Relaxed structures from a DFT study of interstitial Si near the interface of SiO2 on Si(001) (model 3)

They can include metastable forms and reference structures, such as a clean host or a free molecule. Learned potentials proposed many of the starting structures, and made any amorphous part.

A periodic cell (H12O138Si267), relaxed in HSE06:
417
Lattice="10.8886 10.8886 0 -10.8886 10.8886 0 0.5359 0.1607 30.0152" pbc="T T T"
O -8.044 8.19 0.198
O 2.818 8.188 0.164
O -2.574 2.706 0.285
O -2.554 13.596 0.299
Si 1.667 7.091 0.609
Si 3.936 9.308 0.64
Si -6.463 14.977 0.63
Si -1.724 9.105 0.748
Si -6.927 9.312 0.662
Si -9.585 12.146 0.708
Si 4.419 14.979 0.657
Si 1.704 17.983 0.661
Si -3.417 7.375 0.79
Si 1.296 12.18 0.755
Si -3.622 12.447 0.809
Si 7.255 12.448 0.811
Si -3.422 18.253 0.801
Si -1.725 19.974 0.767
Si -1.458 3.771 0.867
Si -1.45 14.651 0.924
Si 2.841 5.404 1.843
Si 2.854 16.292 1.888
Si -2.567 5.514 1.999
Si -5.288 8.201 1.97
Si 0.099 8.199 1.975
Si 5.583 8.202 1.954
Si -8.052 10.914 1.992
Si 2.833 10.911 1.991
Si -2.572 16.402 2.021
Si 0.105 19.084 1.998
Si -2.567 10.834 2.117
Si 8.315 10.832 2.111
Si -5.213 13.643 2.076
Si 5.674 13.639 2.087
Si 0.06 2.597 2.171
Si 0.059 13.489 2.235
Si 1.498 4.079 3.307
Si -6.649 6.761 3.287
Si 4.224 6.757 3.264
Si -6.662 12.268 3.345
Si 4.225 12.261 3.348
Si 1.503 14.974 3.346
Si -3.916 4.162 3.414
Si -1.167 6.789 3.383
Si -9.429 9.567 3.366
Si -4.032 9.564 3.422
Si 1.455 9.56 3.354
Si 6.844 9.561 3.413
Si -3.922 15.046 3.423
Si -1.168 17.675 3.403
Si 9.639 12.152 3.524
Si -1.252 12.139 3.553
Si -8.032 8.149 4.648
Si 2.853 8.147 4.636
Si 0.171 5.426 4.727
Si -5.328 5.465 4.744
Si -2.6 8.163 4.698
Si -8.036 13.629 4.697
Si 2.859 13.619 4.709
Si -5.341 16.36 4.736
Si -2.612 19.055 4.699
Si -2.599 2.734 4.758
Si 0.151 10.831 4.835
Si -5.351 10.925 4.77
Si 5.533 10.921 4.771
Si -2.6 13.62 4.769
Si 0.169 16.316 4.752
Si 0.143 21.736 4.827
Si -1.211 4.079 6.084
Si -3.954 6.822 6.081
Si 1.518 6.812 6.057
Si -6.71 9.516 6.061
Si -1.257 9.488 6.118
Si 4.169 9.514 6.059
Si -9.395 12.274 6.092
Si -3.977 12.279 6.114
Si 1.502 12.259 6.097
Si 6.908 12.279 6.105
Si -6.691 14.988 6.078
Si -1.21 14.96 6.1
Si 4.206 14.978 6.082
Si -3.968 17.715 6.084
Si 1.521 17.701 6.07
Si -1.267 20.387 6.112
Si -2.592 5.441 7.421
Si 2.852 5.465 7.447
Si 0.131 8.139 7.433
Si -5.325 8.181 7.429
Si 5.547 8.189 7.436
Si -8.056 10.886 7.422
Si -2.604 10.896 7.448
Si 2.836 10.88 7.441
Si 8.272 10.901 7.448
Si -5.336 13.638 7.444
Si -2.599 16.329 7.419
Si 2.857 16.341 7.447
Si 0.121 19.031 7.426
Si 0.125 2.731 7.46
Si 0.134 13.599 7.465
Si 5.553 13.628 7.452
Si 1.483 4.104 8.797
Si -1.227 6.787 8.779
Si 4.202 6.831 8.817
Si -3.978 9.545 8.794
Si 1.462 9.528 8.792
Si 6.891 9.558 8.802
Si -1.245 12.247 8.821
Si -6.704 12.264 8.758
Si 4.187 12.259 8.783
Si 9.629 12.264 8.81
Si -3.96 14.986 8.792
Si 1.495 14.968 8.799
Si 6.932 14.98 8.788
Si -1.235 17.674 8.778
Si 4.22 17.703 8.802
Si 1.461 20.417 8.77
Si 2.849 2.734 10.128
Si -2.597 8.155 10.106
Si 8.268 8.154 10.097
Si -5.359 10.925 10.116
Si 11.001 10.888 10.131
Si 0.12 16.313 10.138
Si 2.833 19.073 10.131
Si 0.119 5.45 10.159
Si 5.578 5.459 10.15
Si 2.821 8.197 10.174
Si 0.117 10.877 10.173
Si 5.529 10.936 10.161
Si -2.619 13.62 10.165
Si 2.852 13.612 10.165
Si 8.259 13.627 10.178
Si 5.584 16.331 10.154
Si 9.607 9.517 11.437
Si 1.493 1.363 11.464
Si -1.243 4.099 11.511
Si 4.209 4.095 11.488
Si -3.929 6.801 11.485
Si 1.466 6.814 11.526
Si 6.938 6.817 11.505
Si -1.27 9.5 11.491
Si -6.716 9.583 11.473
Si 4.162 9.599 11.522
Si -4.039 12.28 11.496
Si 1.487 12.252 11.517
Si 6.848 12.304 11.548
Si -1.245 14.982 11.514
Si 4.229 14.969 11.521
Si 1.498 17.668 11.469
Si -5.323 8.2 12.741
Si 0.076 19.012 12.747
Si 0.137 2.711 12.801
Si 2.868 5.451 12.847
Si 5.551 8.216 12.794
Si -2.71 10.844 12.771
Si 8.211 10.856 12.772
Si 0.113 13.602 12.846
Si -2.585 5.458 12.894
Si 0.067 8.143 12.886
Si -8.061 10.931 12.877
Si -5.369 13.648 12.909
Si -2.597 16.342 12.887
Si 2.883 16.338 12.855
Si 2.826 10.947 12.951
Si 5.522 13.667 13.008
Si 9.601 12.21 14.033
Si -1.366 12.215 14.051
Si 4.283 17.765 14.137
Si 1.422 20.352 14.066
Si 1.504 4.059 14.162
Si 4.223 6.881 14.159
Si -4.028 9.49 14.181
Si 1.415 9.529 14.205
Si 6.872 9.543 14.195
Si 1.506 14.968 14.186
Si -1.218 17.726 14.217
Si -1.254 6.788 14.316
Si -6.724 12.29 14.305
Si -3.985 15.016 14.259
Si 6.958 15.056 14.322
Si 4.135 12.312 14.418
Si -0.084 10.847 15.437
Si 10.872 10.754 15.354
Si 2.838 19.084 15.413
Si 2.808 8.184 15.516
Si 8.277 8.206 15.533
Si -2.605 13.575 15.516
Si 8.375 13.563 15.491
Si 0.188 16.36 15.522
Si 0.178 5.372 15.567
Si 5.698 5.697 15.562
Si -5.147 5.761 15.623
Si -2.677 8.179 15.613
Si -5.349 10.856 15.562
Si 5.573 10.893 15.641
Si 2.984 2.97 15.652
Si 2.91 13.899 15.766
O 1.017 0.813 16.192
O 0.737 12.04 16.198
Si -0.791 3.614 16.773
Si 4.12 4.609 16.802
Si 1.737 6.579 16.85
Si -6.899 9.625 16.834
Si 9.395 9.752 16.849
Si -1.059 14.839 16.768
Si 4.174 15.521 16.818
Si 1.816 17.524 16.8
Si 4.165 9.481 16.889
Si -1.56 9.752 16.882
Si -3.744 11.98 16.865
Si 7.258 12.034 16.864
Si 7.085 6.904 17.034
O 2.325 2.614 17.161
Si -4.025 7.14 17.247
O 2.11 13.713 17.246
Si 0.831 1.995 17.278
Si 0.571 13.182 17.338
O 2.954 5.619 17.368
O -2.628 10.894 17.401
O 8.356 10.92 17.369
O 3.006 16.548 17.358
H -7.821 10.575 17.51
H 3.321 10.342 17.772
H -1.227 4.015 18.121
O -4.497 12.644 18.15
O -6.138 14.746 18.091
O 4.964 14.874 18.085
O 1.211 18.289 18.096
O 1.014 7.227 18.157
O -0.971 8.983 18.206
O 6.72 12.878 18.154
Si -2.524 16.093 18.176
O -0.838 19.942 18.173
Si 5.619 8.335 18.317
Si -5.564 8.542 18.381
O 0.471 1.305 18.699
O 0.156 12.417 18.689
O -3.392 4.443 18.849
Si -4.884 14.066 18.816
Si 6.261 14.276 18.823
O -3.611 15.02 18.752
O -1.379 6.411 18.881
Si -0.339 7.66 18.912
Si -2.947 5.996 19.101
O 6.201 9.663 19.12
Si 0.19 19.06 19.057
O -5.02 9.819 19.28
O 4.95 7.401 19.487
O -6.142 7.481 19.499
O -0.582 17.999 19.978
O 1.009 19.985 20.094
Si 0.118 1.587 20.25
Si -0.098 12.141 20.244
Si -1.504 16.688 20.176
O 5.791 13.979 20.32
O 0.044 8.077 20.427
O -5.266 13.878 20.355
O 9.421 12.275 20.544
O 0.574 3.085 20.574
Si 5.914 10.29 20.595
O 0.54 10.703 20.634
O 4.876 11.528 20.65
O -1.692 12.073 20.573
H -0.693 15.551 20.641
O -3.159 6.254 20.704
Si -5.37 10.355 20.774
O -6.403 11.593 20.879
O 3.259 13.543 21.018
Si -6.355 7.58 21.107
Si 4.842 7.59 21.095
O 0.595 13.332 21.059
O 3.118 2.919 21.227
O 7.296 10.821 21.188
O -9.982 11.42 21.214
Si 4.786 13.06 21.177
O 1.776 5.225 21.329
Si -0.097 9.396 21.346
Si -6.317 13.149 21.326
O -2.59 17.033 21.326
O 9.729 9.836 21.425
O -3.987 10.871 21.423
O 3.029 17.971 21.409
Si 0.469 20.759 21.405
O 5.308 9.087 21.491
Si 1.705 3.62 21.587
O 3.311 7.383 21.552
O -6.073 9.117 21.554
O -1.674 9.672 21.609
Si 8.803 11.16 21.554
O 1.676 15.615 21.564
Si -2.424 11.105 21.659
Si 1.89 14.004 21.74
O 5.768 6.51 21.837
O -5.342 6.655 21.946
Si -3.863 6.057 22.158
Si 2.511 6.234 22.341
Si 2.358 16.848 22.356
Si -3.728 16.869 22.436
O -3.933 4.503 22.621
O 5.311 13.254 22.694
O 0.645 9.2 22.758
O -5.7 13.321 22.813
O -3.874 15.31 22.843
O 0.986 20.119 22.787
O 1.188 3.248 23.066
O 3.56 5.302 23.148
O 8.847 11.688 23.069
O -2.207 11.793 23.098
O 3.543 16.161 23.188
O -3.126 6.885 23.348
O 2.012 13.503 23.268
O 1.293 17.566 23.332
O 1.515 6.853 23.438
Si 6.231 14.275 23.555
Si -4.741 14.258 23.714
O -3.359 17.781 23.721
H 1.688 3.511 23.843
H 1.269 13.522 23.871
Si 0.661 18.955 23.866
Si 0.672 8.122 23.956
O -0.921 18.716 24.048
O -0.812 7.635 24.293
O 7.298 13.374 24.362
Si 8.168 12.021 24.484
Si -2.796 12.03 24.573
O -3.768 13.314 24.582
Si 3.916 5.1 24.697
Si -2.272 7.132 24.703
O 5.328 15.042 24.656
Si 4 15.95 24.701
O -5.638 15.102 24.755
Si -2.222 18.15 24.805
O -3.619 10.706 25.011
O 7.249 10.759 24.956
O 2.666 4.273 25.324
O 1.335 8.766 25.262
O 4.292 17.401 25.333
O 1.274 19.381 25.287
O 4.128 6.539 25.373
O -2.149 5.728 25.515
O 9.381 12.285 25.516
O -1.529 12.351 25.526
O 2.777 15.236 25.453
O -1.88 16.773 25.596
O -2.909 8.265 25.688
O 8.123 8.407 25.82
O -5.412 8.818 25.839
O 5.559 8.765 25.779
H -8.096 10.459 25.776
H 2.888 10.652 25.896
Si -3.941 9.476 26.009
Si 6.973 9.542 25.993
O 0.792 13.588 26.098
O 0.79 2.657 26.195
Si 2.185 9.483 26.434
Si 2.112 20.207 26.399
Si -6.293 7.608 26.471
Si 4.597 7.641 26.455
Si 2.056 3.551 26.635
Si 2.057 14.46 26.641
Si -0.701 2.187 26.657
Si -0.684 13.136 26.651
O -1.516 3.549 27.011
Si -1.896 5.13 26.997
O 3.279 8.407 27.002
O -1.455 14.515 27.032
O 3.223 19.17 27.006
Si -1.826 16.1 27.061
O -7.691 13.502 27.28
O 3.135 13.484 27.34
O -5.513 15.006 27.446
O -3.885 10.128 27.501
O 6.958 10.2 27.475
O 5.314 15.032 27.45
O 1.106 20.773 27.54
O -5.473 6.819 27.635
O 5.389 6.808 27.608
O 1.163 9.973 27.594
O 1.662 4.711 27.674
O -0.668 5.974 27.669
O 1.588 15.575 27.693
O -3.255 5.336 27.84
O -5.47 12.296 27.762
O 5.383 12.331 27.774
O -3.254 16.284 27.778
O 10.381 12.016 27.873
O -0.467 12.085 27.866
O -0.682 16.919 27.874
Si -6.264 13.682 28.011
Si 4.576 13.703 28.031
Si -4.823 16.315 28.122
Si 6.056 16.308 28.145
Si -4.692 11.089 28.528
Si 6.157 11.122 28.529
Si 0.591 5.501 28.581
Si 11.057 10.709 28.568
Si 0.179 10.774 28.591
Si 0.615 16.384 28.677
O 9.951 9.705 29.206
O -0.936 9.752 29.19
O 1.385 6.711 29.297
O -5.757 10.178 29.339
O 5.1 10.186 29.323
O 1.46 17.579 29.346
H -3.175 7.283 29.378
H -3.162 18.16 29.386
O -3.65 11.81 29.52
O 7.201 11.817 29.533
O -6.464 13.991 29.59
O 4.402 14.008 29.613
H 2.382 2.361 29.743
O -0.001 4.467 29.656
O -5.049 16.195 29.729
H 2.367 13.289 29.794
O 0.073 15.338 29.763
O 5.825 16.195 29.751
O -9.877 11.187 29.859
O 0.964 11.247 29.914

A periodic cell (H12O138Si267, charge -1, net moment 1 μB), relaxed in HSE06:
417
Lattice="10.8886 10.8886 0 -10.8886 10.8886 0 0.5359 0.1607 30.0152" pbc="T T T"
O -8.063 8.194 0.161
O 2.825 8.186 0.163
O -2.569 2.712 0.284
O -2.55 13.597 0.255
Si 1.665 7.105 0.619
Si -6.951 9.319 0.636
Si 3.941 9.307 0.641
Si 4.414 15.013 0.635
Si 1.675 17.989 0.613
Si 1.276 1.283 0.723
Si -1.726 9.101 0.743
Si 1.303 12.158 0.72
Si -6.49 14.989 0.679
Si -3.42 7.378 0.782
Si -3.621 12.456 0.776
Si 7.251 12.458 0.801
Si -1.429 14.655 0.842
Si -3.425 18.255 0.794
Si -1.744 19.982 0.764
Si -1.466 3.783 0.878
Si 2.823 5.418 1.868
Si -5.297 8.213 1.941
Si 2.84 16.31 1.852
Si -2.569 5.525 2.001
Si 0.102 8.211 1.976
Si 5.588 8.203 1.953
Si -8.064 10.918 1.974
Si 2.84 10.91 1.98
Si -2.548 16.395 1.978
Si 0.099 19.091 1.971
Si -2.566 10.847 2.086
Si 8.308 10.841 2.105
Si -5.2 13.644 2.069
Si 5.673 13.661 2.06
Si 0.06 2.627 2.189
Si 0.074 13.501 2.176
Si 1.501 4.091 3.33
Si -6.652 6.766 3.252
Si 4.233 6.761 3.267
Si -9.428 9.561 3.343
Si 1.47 9.563 3.348
Si -6.653 12.264 3.325
Si 4.237 12.268 3.323
Si 1.511 14.976 3.312
Si -3.911 4.16 3.401
Si -1.154 6.792 3.375
Si -4.027 9.573 3.392
Si 6.851 9.563 3.41
Si -3.893 15.045 3.399
Si -1.158 17.67 3.375
Si -1.236 12.153 3.506
Si 9.644 12.152 3.514
Si -8.024 8.148 4.622
Si 2.867 8.152 4.636
Si -2.591 2.734 4.745
Si 0.177 5.437 4.736
Si -5.328 5.467 4.707
Si -2.585 8.178 4.668
Si -8.015 13.627 4.686
Si -2.576 13.62 4.747
Si 2.871 13.624 4.679
Si 0.184 16.315 4.727
Si -5.314 16.356 4.716
Si -2.594 19.051 4.681
Si 0.161 10.847 4.801
Si -5.339 10.926 4.751
Si 5.543 10.93 4.759
Si 0.154 21.73 4.806
Si -3.94 6.821 6.024
Si -6.694 9.507 6.032
Si 1.54 17.694 6.049
Si -1.2 4.073 6.071
Si 1.536 6.816 6.058
Si -1.233 9.499 6.09
Si 4.19 9.518 6.05
Si -9.372 12.26 6.065
Si -3.952 12.274 6.091
Si 1.519 12.261 6.064
Si 6.927 12.28 6.096
Si -6.659 14.982 6.063
Si -1.186 14.956 6.08
Si 4.221 14.979 6.054
Si -3.942 17.708 6.068
Si -1.245 20.378 6.096
Si 0.147 2.713 7.427
Si -2.586 5.453 7.374
Si 2.881 5.459 7.429
Si -5.301 8.163 7.378
Si 0.152 8.154 7.42
Si 5.578 8.186 7.417
Si -8.034 10.874 7.397
Si -2.576 10.894 7.429
Si 2.847 10.886 7.415
Si 8.299 10.896 7.43
Si -5.299 13.633 7.43
Si 0.164 13.595 7.438
Si 5.573 13.639 7.432
Si -2.567 16.326 7.403
Si 2.88 16.335 7.426
Si 0.15 19.025 7.411
Si -1.224 6.79 8.736
Si -3.948 9.508 8.741
Si -6.667 12.242 8.726
Si 4.202 12.263 8.747
Si 1.509 4.079 8.756
Si 4.24 6.822 8.797
Si 1.498 9.528 8.785
Si 6.929 9.547 8.784
Si -1.204 12.244 8.801
Si 9.668 12.249 8.792
Si -3.915 14.978 8.78
Si 1.523 14.958 8.777
Si 6.954 15.007 8.757
Si -1.198 17.665 8.764
Si 4.26 17.697 8.766
Si 1.496 20.407 8.756
Si 0.13 5.439 10.081
Si -2.592 8.13 10.093
Si -5.313 10.879 10.055
Si 5.545 10.935 10.107
Si -8.01 13.598 10.088
Si 2.882 13.607 10.146
Si 8.3 13.653 10.117
Si -5.266 16.343 10.132
Si 0.166 16.306 10.12
Si 5.609 16.339 10.148
Si -2.572 19.039 10.085
Si 2.887 19.06 10.097
Si 0.145 21.754 10.128
Si 2.873 8.194 10.159
Si 0.145 10.868 10.163
Si -2.555 13.624 10.155
Si 1.486 6.772 11.438
Si -6.659 9.562 11.443
Si -9.347 12.232 11.447
Si -3.964 12.207 11.408
Si 6.862 12.343 11.435
Si -6.633 14.945 11.433
Si 1.559 17.663 11.428
Si -1.223 20.373 11.45
Si -1.209 4.114 11.473
Si -3.92 6.8 11.518
Si -1.248 9.466 11.461
Si 4.238 9.588 11.517
Si 1.531 12.236 11.5
Si -1.186 14.997 11.526
Si 4.25 14.976 11.506
Si -3.894 17.698 11.488
Si 8.22 10.924 12.642
Si 0.203 2.747 12.748
Si 2.898 5.434 12.751
Si 0.082 8.064 12.809
Si -5.306 8.215 12.796
Si 5.66 8.227 12.803
Si -2.657 10.817 12.759
Si -7.982 10.911 12.848
Si -5.289 13.558 12.777
Si 0.188 13.603 12.838
Si 0.144 18.936 12.753
Si -2.567 5.422 12.901
Si 2.863 10.909 12.929
Si 5.554 13.652 12.95
Si 2.917 16.344 12.854
Si -2.556 16.36 12.901
Si 9.606 12.271 13.904
Si 4.246 6.852 14.037
Si -1.278 12.184 14.012
Si 1.499 20.346 14.023
Si 1.594 4.053 14.126
Si 1.445 9.415 14.11
Si -3.961 14.914 14.124
Si -3.992 9.525 14.227
Si 6.999 9.622 14.161
Si -6.612 12.271 14.24
Si 1.573 14.964 14.209
Si 4.272 17.777 14.188
Si -1.219 6.752 14.306
Si 6.962 15.002 14.324
Si -1.227 17.718 14.335
Si 4.196 12.292 14.366
Si 10.615 10.536 15.058
Si 5.641 5.538 15.335
Si 8.936 8.861 15.253
Si 2.82 8.075 15.438
Si -0.003 10.749 15.35
Si -2.521 13.566 15.426
Si 0.21 5.294 15.536
Si 8.351 13.455 15.479
Si 2.804 19.081 15.499
Si 2.992 2.816 15.614
Si -5.129 5.736 15.63
Si -2.632 8.173 15.61
Si 5.593 10.862 15.613
Si 0.214 16.307 15.563
Si -5.283 10.924 15.654
Si 3.032 13.868 15.754
O 1.013 11.8 16.085
Si -3.248 17.172 16.179
O 11.018 11.12 16.541
O 2.112 1.943 16.709
Si -0.796 3.514 16.694
Si -0.852 14.588 16.711
Si 4.178 4.5 16.789
Si 1.78 6.476 16.823
Si 4.013 9.549 16.77
Si -6.862 9.634 16.854
Si -1.498 9.756 16.855
Si 7.217 11.96 16.941
Si -3.589 12.095 16.899
Si 4.204 15.529 16.876
Si 1.769 17.477 16.889
Si 0.576 1.66 17.157
Si -3.976 7.11 17.232
Si 0.758 12.942 17.21
O 2.284 13.521 17.224
O 2.983 5.493 17.354
H 3.063 10.519 17.383
O -2.531 10.927 17.389
O 3.009 16.531 17.397
Si 8.605 9.22 17.529
H -7.767 10.553 17.593
O 8.156 10.807 17.645
H -1.2 3.935 18.05
O 1.062 7.163 18.117
Si 7.107 7.549 18.06
O 6.686 12.946 18.123
O -5.812 14.918 18.063
H -1.338 14.947 18.055
O -0.897 8.969 18.165
O -4.015 12.999 18.201
O 4.978 14.962 18.196
O 1.078 18.098 18.229
Si -5.503 8.528 18.363
O -0.931 19.809 18.411
O 0.281 12.16 18.549
Si 5.158 8.63 18.552
O 0.456 1.418 18.739
O -1.326 6.414 18.91
Si -0.267 7.653 18.88
Si 6.27 14.298 18.888
Si -4.548 14.366 18.901
O -3.363 4.446 18.953
Si -2.901 6.009 19.114
O -3.366 15.459 19.134
Si -0.213 18.519 19.095
O -4.887 9.805 19.221
O -1.203 17.234 19.223
O 5.552 10.022 19.347
O -6.108 7.52 19.524
Si -2.797 16.955 19.533
O 4.364 7.69 19.637
Si 0.029 12.132 20.136
Si 0.024 1.285 20.264
O 0.169 8.119 20.367
O 5.825 13.9 20.378
O -5.131 14.008 20.355
O -1.553 12.07 20.525
O 9.304 12.051 20.521
O 0.289 19.036 20.55
O -3.137 6.346 20.705
Si -5.228 10.393 20.695
O 0.693 10.762 20.72
O -6.233 11.653 20.713
O 0.67 13.485 20.711
Si 5.522 10.433 20.902
O -10.196 10.814 20.861
O 0.551 2.622 20.97
O -7.699 13.788 21.044
O 3.249 13.932 21.023
Si -6.301 7.667 21.13
O 4.546 11.687 21.13
Si 4.481 7.688 21.248
Si -6.216 13.194 21.212
O -2.875 17.081 21.157
Si 0.044 9.406 21.335
O -3.847 10.892 21.347
O 7.009 10.857 21.339
Si 4.679 13.28 21.322
O 1.562 15.879 21.445
O -5.949 9.2 21.53
O 3.069 18.147 21.495
Si 0.05 20.346 21.464
O 1.6 4.942 21.579
O -1.537 9.679 21.585
O 9.338 9.69 21.633
Si -2.287 11.111 21.613
Si 8.56 11.111 21.62
Si 1.767 14.261 21.588
Si 1.778 3.32 21.727
O 3.001 7.297 21.745
O 4.953 9.163 21.742
O 5.537 6.613 21.819
O -5.325 6.703 21.979
Si -3.823 6.146 22.161
Si 2.33 16.986 22.338
Si -3.931 16.954 22.358
Si 2.314 6.056 22.5
O -3.846 4.594 22.647
O 0.767 9.097 22.737
O -5.714 13.322 22.75
O 5.174 13.57 22.83
O -4.031 15.404 22.801
O 0.71 20.098 22.915
O -2.127 11.771 23.072
O 8.692 11.815 23.064
O 1.537 13.727 23.092
O 3.473 16.161 23.137
O 1.656 2.788 23.241
O 3.505 5.25 23.24
O -3.094 6.99 23.341
O 1.355 17.62 23.448
O 1.296 6.66 23.594
Si 6.237 14.475 23.633
O -3.465 17.842 23.632
Si -4.771 14.263 23.667
H 2.005 14.139 23.822
H 2.059 3.263 23.971
Si 0.666 8.095 23.993
Si 0.565 18.911 23.994
O -0.976 18.499 24.14
O -0.863 7.853 24.381
Si -2.784 12.026 24.513
Si 8.071 12.108 24.512
O -3.723 13.335 24.459
O 7.208 13.478 24.451
Si -2.288 7.224 24.724
O 5.398 15.369 24.693
Si 3.933 16.039 24.666
Si 3.922 5.054 24.772
O -5.66 15.015 24.789
Si -2.375 18.097 24.794
O -3.666 10.725 24.942
O 7.166 10.827 24.97
O 1.429 8.736 25.246
O 2.792 15.082 25.323
O 3.996 17.491 25.348
O 2.668 4.245 25.403
O 4.163 6.497 25.43
O 1.132 19.392 25.416
O -2.114 5.801 25.496
O -1.561 12.314 25.529
O 9.309 12.343 25.524
O -2.194 16.711 25.619
O -3.001 8.287 25.723
H -8.219 10.5 25.699
O 8.043 8.431 25.758
O -5.492 8.843 25.776
O 5.497 8.796 25.782
Si -4.024 9.518 25.962
Si 6.915 9.575 25.976
H 2.938 10.628 25.958
O 0.734 2.674 26.249
O 0.768 13.579 26.152
Si 2.03 20.285 26.424
Si 4.601 7.637 26.489
Si -6.402 7.675 26.452
Si 2.208 9.459 26.457
Si -0.715 13.108 26.643
Si 2.045 14.453 26.609
Si -0.773 2.232 26.677
Si 2.005 3.553 26.697
O -1.57 3.61 27.009
Si -1.924 5.196 26.986
O -1.514 14.477 27.01
O -7.711 8.414 27.051
O 3.273 8.368 27.057
Si -1.915 16.05 27.063
O -3.968 10.177 27.446
O -7.763 13.502 27.37
O 3.116 13.504 27.352
O 5.292 15.036 27.429
O 6.939 10.207 27.469
O -5.605 15.06 27.488
O -5.561 6.831 27.562
O 5.45 6.847 27.631
O 1.143 9.95 27.575
O 1.63 15.67 27.574
O 1.08 20.902 27.578
O 1.62 4.753 27.689
O -0.71 6.02 27.703
O -3.311 5.415 27.779
O -5.506 12.349 27.772
O 5.365 12.339 27.771
O -0.704 16.896 27.752
O -0.503 12.054 27.861
O 10.272 12.066 27.902
O -3.27 16.195 27.921
Si 4.563 13.714 28.03
Si -6.319 13.713 28.056
Si 6.003 16.344 28.096
Si -4.849 16.327 28.181
Si -4.734 11.124 28.511
Si 6.146 11.132 28.527
Si 0.555 5.538 28.601
Si 0.161 10.751 28.577
Si 10.981 10.777 28.599
Si 0.601 16.4 28.577
O -0.945 9.723 29.177
O 9.905 9.72 29.199
O 1.362 6.74 29.314
O -5.789 10.203 29.32
O 5.097 10.194 29.323
O 1.408 17.594 29.3
H -3.159 7.276 29.367
H -3.172 18.182 29.377
O -3.665 11.815 29.494
O 7.199 11.832 29.517
O -6.488 14 29.64
O 4.398 14.025 29.609
O 0.066 15.316 29.637
H 2.354 2.355 29.731
O -0.018 4.485 29.664
H 2.382 13.236 29.735
O 5.788 16.238 29.704
O -5.113 16.234 29.778
O 0.954 11.221 29.899
O -9.993 11.253 29.913
